First-principles data

| Compound | Space group | Method | Result |
|---|---|---|---|
| CoNi2Cl6 | C2/m | HSE | theoretical single-layer band gap 4.18 eV |
| C12H10Cu2N4O8 | P2_1/c | HSE | theoretical single-layer band gap 3.27 eV |
| ZrSeSBr2 | P-1 | HSE | theoretical single-layer band gap 2.49 eV |
| C12H14O4Zn | Cc | r2SCAN+rVV10 | theoretical single-layer band gap 5.16 eV |
| NiBa | R-3m | r2SCAN+rVV10 | theoretical single-layer band gap 0.00 eV |
| In2SiSeS2 | P-1 | HSE | theoretical single-layer band gap 2.71 eV |
| W2ZrO8 | P-3m1 | HSE | theoretical single-layer band gap 5.16 eV |
| SbP2O6F2 | P-3 | HSE | theoretical single-layer band gap 1.35 eV |
| SiSb2 | Pbam | HSE | theoretical single-layer band gap 1.64 eV |
| PbO | Pbcm | HSE | theoretical single-layer band gap 3.74 eV |
| Na2TeBr6 | R-3 | HSE | theoretical single-layer band gap 3.52 eV |
| VPS4 | P-1 | HSE | theoretical single-layer band gap 2.65 eV |
| CaCl2O4 | Ccce | HSE | theoretical single-layer band gap 4.78 eV |
| CoNb2Se4S2 | C2/m | r2SCAN+rVV10 | theoretical single-layer band gap 0.00 eV |
| CrPS4 | C2/m | HSE | theoretical single-layer band gap 2.28 eV |
| PtIrBa4 | C2/c | r2SCAN+rVV10 | theoretical single-layer band gap 0.00 eV |
| VSb3Se8 | R-3m | r2SCAN+rVV10 | theoretical single-layer band gap 0.00 eV |
| Sn2GeI6 | P-31m | HSE | theoretical single-layer band gap 2.63 eV |
| C2H3AgN6O2 | P21/c | HSE | theoretical single-layer band gap 3.95 eV |
| Pt3TeS8 | R-3m | HSE | theoretical single-layer band gap 1.06 eV |
| As2Te3O11 | P-1 | HSE | theoretical single-layer band gap 5.09 eV |
| TiGeSe4 | Cmc2_1 | r2SCAN+rVV10 | theoretical single-layer band gap 0.83 eV; theoretical monolayer direct band gap 0.87 eV |
| AlO2H | Cmc2_1 | HSE | theoretical single-layer band gap 5.74 eV |
| IO3 | P-1 | r2SCAN+rVV10 | theoretical single-layer band gap 2.73 eV; theoretical monolayer direct band gap 2.74 eV; theoretical monolayer band gap with spin-orbit coupling 2.73 eV |
| V3SeBr7 | Cm | HSE | theoretical single-layer band gap 2.20 eV |
| C16H12N2O5Pb | C2/c | HSE | theoretical single-layer band gap 2.64 eV |
| C6H8CdClO3P | C2/c | HSE | theoretical single-layer band gap 5.33 eV |
| ZrNa2I6 | R-3 | r2SCAN+rVV10 | theoretical single-layer band gap 2.34 eV; theoretical monolayer direct band gap 2.40 eV; theoretical monolayer band gap with spin-orbit coupling 2.00 eV |
| BiTeO3I | P2_1/c | HSE | theoretical single-layer band gap 3.52 eV |
| NbOF3 | Cmcm | HSE | theoretical single-layer band gap 4.16 eV |
| Mn2Te2Se | R-3m | r2SCAN+rVV10 | theoretical single-layer band gap 0.00 eV |
| Bi2Ge2Se5 | P-3m1 | HSE | theoretical single-layer band gap 1.07 eV |